First-principles data

We ran r2SCAN+U on orthorhombic bismuth ferrite and found that its magnetic moment per atom is 0.00 μ_B/atom. When BiFeO3 (perovskite) is measured, the saturation moment per atom is 0.01 μB (in a saturating field, 5 K, weak ferromagnetism of canted antiferromagnet, epitaxial film, SQUID magnetometry). We ran an optimally tuned hybrid (PBE-based) on alpha-BaZn₂As₂ (Pnma) and found that its tuned short-range exact-exchange mixing parameter is 24.6 % and its second central moment of the Wannier function used in the tuning procedure is 4.05 Å². We ran HSE on K8OSe3 (Pm-3m) and found that its magnetic moment per atom is 0.00 μ_B/atom. We ran r²SCAN on the (102) surface of CaZnO₂ (Pnma) and found that its E_surf is 1.20 J m-2. When BiIn₂AsS₂ (P3m1) is calculated with rev-vdW-DF2, the magnetic moment per atom is 0.00 μ_B/atom. When Ti₂BN (Cmcm) is calculated with the RPA on formation and cohesion (on r2SCAN's orbitals), the RPA atomization energy per atom is 6.22 eV per atom. When ScHfTaO₆ (P4₂nm) is calculated with HSE, the ΔH_f is -3.41 eV per atom. We ran r²SCAN on Mg3Sc(AsO4)(SO4)3 (P-4m2) and found that its shear modulus is 57 GPa and its elastic modulus is 147 GPa. We ran HSE on RbCuPtS₃ (P3̄1m) and found that its calculated minimum direct band gap is 2.04 eV and its calculated band gap in the presence of spin-orbit coupling is 1.58 eV. When MgTi₂N₃ (C2/m) is calculated with r²SCAN, the ρ is 4.68 g cm⁻³, the energy above the convex hull of competing phases is -1 meV/atom, the cohesive energy is 5.94 eV per atom and the N(E_F) is 0.29 per eV per atom. When Co2TaTe2 (P21/m) is calculated with r²SCAN, the ρ is 8.79 g cm⁻³, the energy above the convex hull of competing phases is 77 meV/atom, the cohesive energy is 4.63 eV per atom and the N(E_F) is 0.47 per eV per atom. We ran r²SCAN on the (111) surface of Nb₇MoCo₈Sn₈ (F4̄3m) (no spin) and found that its E_surf is 2.01 J m-2.